[DFT (r2SCAN)] hexagonal Zr9Mo4Co (#194): absorption cross section per particle volume (C_abs/V) for a small sphere immersed in water, 400 to 700 nm = 12 μm²/μm³, absorption cross section per particle volume (C_abs/V) for a small sphere immersed in water, 700 to 1350 nm = 3.6 μm²/μm³
[DFT (r2SCAN)] tetragonal GdSb2O4Cl (#123): effective mass of electrons = 0.30 mₑ
[DFT (r2SCAN)] orthorhombic cadmium orthogermanate (Cd2GeO4) (#70): energy above the convex hull = 7 meV per atom, atomisation energy per atom = 4.04 eV atom⁻¹, crystallographic density Dx = 6.46 g/cc [measured: Cd2GeO4 (olivine, Pnma): density 6.4 g/cm³ (direct density measurement)]
[r2SCAN+rVV10 shifted to the HSE06 gap] monoclinic KMgInCl4 (#11): direct optical absorption onset E_onset at 1 μm⁻¹ = 4.86 eV, calculated offset of the absorption onset above the band gap = 0.22 eV, direct optical absorption onset E_onset at 10 μm⁻¹ = 4.90 eV, direct optical absorption coefficient α at λ = 589 nm = 0.00 per μm, ideal solar conversion efficiency of a 0.5 micron thick PV cell without phonon-assisted absorption = 0.0 %
[DFT (r2SCAN)] Sc3Pt4In (Pmma): product of resistivity and electron mean free path along the least favourable axis = 13.8 ×10⁻¹⁶ Ω m²
[DFT (r2SCAN)] monoclinic K3CrPu2S6 (#12): size of the spin moment per chromium atom with spin-orbit interaction included = 3.01 μ_B, size of the spin moment per plutonium atom with spin-orbit interaction included = 4.54 μ_B, total spin moment (SOC included) = 12.71 μB per formula unit
[DFT (r2SCAN)] tetragonal Ti9InAl2 (#123): d ln M/d ln V = 7.23, incompressibility K = 101 GPa
[DFT (r2SCAN)] orthorhombic CuAl3 (#62) (remark: metallic, and in good metals electrons carry most of the heat): Pugh ratio (K/G) = 2.12, P-wave velocity VP = 6.50 km s⁻¹, transverse sound velocity = 3.50 km s⁻¹, mean acoustic wave velocity = 3.91 km s⁻¹, TD = 470 K, minimum lattice thermal conductivity = 1.2 W/m-K